Within DFT-r2SCAN, the fcc Ir(111) / 3 atomic planes of N-terminated rock-salt TiN(111) / fcc Ir(111) junction (listed from the bottom up, matched at 16:13:16 surface cells, strained by up to 0.5%, each crystal's close-packed rows turned from the last one's by 14° then 14°, the two leads aligned) (remark: an idealized interface) is found to have an interlayer distance from the underlying Ir to the TiN of 1.75 angstrom, a minimum Ir-N distance at the interface between the lower Ir and the TiN of 1.98 angstrom and a minimum Ir-Ti distance at the interface between the lower Ir and the TiN of 2.77 angstrom.